Computed values

RuFe3Zn4 (space group P4/mmm) by HSE06 (remark: doubtful: the cell isn't fully relaxed) => calculated bandgap 0.00 eV
Cd3STe2 (space group Imm2), -3% biaxial strain in the (001) plane, other dimensions held by DD-RSH-CAM => calculated bandgap 1.63 eV
InTlF6 (space group R-3) by PBEsol => calculated bandgap 2.73 eV
LaCrO4 (lanthanum chromate(V)) (space group I41/a) by PBEsol => calculated bandgap 0.00 eV
CaScIrPt (space group Amm2), on the lattice of CaLaIrPt by PBEsol => calculated bandgap 0.00 eV
AuPbSb (space group F-43m) by HSE06 => calculated bandgap 0.00 eV
Mg2Cd6S5Se3 (space group P3m1) by r2SCAN => calculated bandgap 1.39 eV
SrSnS3 (space group Pm-3m) by TM => calculated bandgap 0.00 eV
C5H10N2NiO8 (space group P-1), at 4 GPa by DD-RSH-CAM => calculated bandgap 5.81 eV
Pt2SSeTe2 (space group R3m) by HSE06 => calculated bandgap 0.00 eV
GaAl7P2As6 (space group Pm), +1% biaxial strain in the (100) plane by GLLB-SC => calculated bandgap 2.35 eV
Zn3Al4Ga (space group R-3m), +1.2% shear strain between [1-100] and [11-20] by vdW-DF3-opt2 => calculated bandgap 0.00 eV
Pt7Sn (space group Fm-3m) by HSE06 => calculated bandgap 0.00 eV
Pt3Ir2PdNi6 (space group Pmm2) by HSE06 (remark: doubtful: the cell isn't fully relaxed) => calculated bandgap 0.00 eV
TaMo (space group C2/m) by HSE06 => calculated bandgap 0.00 eV
Fe3Sn (space group P63/mmc), +1% biaxial strain in the (10-10) plane, other dimensions held by TM => calculated bandgap 0.00 eV
PdZn4 (space group Immm) by r2SCAN+SOC => calculated bandgap 0.00 eV
Hg3Mg5S7Se (space group P3m1) by PBE0@PBE => calculated bandgap 2.20 eV
MoPdNi2Ge2 (space group P4mm), +5.4% shear strain between [110] and [001] by revTPSS => calculated bandgap 0.00 eV
NbPt3S3Se5 (space group P3m1), +0.75% uniaxial strain along [0001] by rVV10 => calculated bandgap 0.00 eV
HfZrI4Cl2 (space group C2), -1% biaxial strain in the (001) plane by r2SCAN => calculated bandgap 0.00 eV
Co (cobalt) (space group Fm-3m) by MGGAC => calculated bandgap 0.00 eV; vs experimental value: band gap 0 eV (A1, metallic, no gap)
Hf2SnSSe5 (space group P3m1) by HSE06+D3 => calculated bandgap 1.11 eV
SnGe2SiSe8 (space group P-4), +1% biaxial strain in the (100) plane, other dimensions held by HSE12 => calculated bandgap 3.03 eV